Computed values

Ga3As2Se [P-3m1, trigonal]
functional: SevenNet-l3i5 (machine-learned potential)
C44: 22.63 GPa
VRH Poisson's ratio: 0.354
polycrystalline longitudinal sound velocity: 3.795 km/s
aggregate shear-wave velocity V_S: 1.803 km/s
Debye temperature from elastic constants: 222.9 K

NaGaS2 [I-42d], on the lattice of AgGaS2
functional: PET-OMat-S (machine-learned potential)
C44: 17.87 GPa
VRH Poisson's ratio: 0.449
polycrystalline longitudinal sound velocity: 4.816 km/s
aggregate shear-wave velocity V_S: 1.468 km/s
Debye temperature from elastic constants: 177.4 K

ZrAlNi6 [P4/mmm, tetragonal]
functional: MACE-MPA-0 (machine-learned potential)
C44: 110.3 GPa
VRH Poisson's ratio: 0.303
polycrystalline longitudinal sound velocity: 5.961 km/s
aggregate shear-wave velocity V_S: 3.167 km/s
Debye temperature from elastic constants: 455.4 K

B5AlSb3As3 [P3m1]
functional: MACE-MPA-0 (machine-learned potential)
remark: doubtful: the cell is unstable against strain in DFT
C44: 30.54 GPa
VRH Poisson's ratio: 0.348
Vickers hardness (empirical model): 5.700 GPa
polycrystalline longitudinal sound velocity: 5.491 km/s
aggregate shear-wave velocity V_S: 2.652 km/s
Debye temperature from elastic constants: 343.1 K

SrAuCdGe2 [I-4m2]
functional: MACE-MPA-0 (machine-learned potential)
C44: 23.61 GPa
VRH Poisson's ratio: 0.325
polycrystalline longitudinal sound velocity: 3.384 km/s
aggregate shear-wave velocity V_S: 1.722 km/s
Debye temperature from elastic constants: 202.6 K

Sr3NiO4 [R-3c, rhombohedral]
functional: rigid-ion Morse (force field)
C44: 33.39 GPa
VRH Poisson's ratio: 0.291
polycrystalline longitudinal sound velocity: 4.918 km/s
aggregate shear-wave velocity V_S: 2.670 km/s
Debye temperature from elastic constants: 351.5 K

Cs2GaInI6 [P4/mmm, tetragonal]
functional: MACE-MPA-0 (machine-learned potential)
C44: 7.03 GPa
VRH Poisson's ratio: 0.278
polycrystalline longitudinal sound velocity: 2.335 km/s
aggregate shear-wave velocity V_S: 1.294 km/s
Debye temperature from elastic constants: 120.9 K

Nb6CoRh [P-4m2]
functional: MACE-MPA-0 (machine-learned potential)
C44: 58.69 GPa
VRH Poisson's ratio: 0.330
polycrystalline longitudinal sound velocity: 5.771 km/s
aggregate shear-wave velocity V_S: 2.904 km/s
Debye temperature from elastic constants: 378.8 K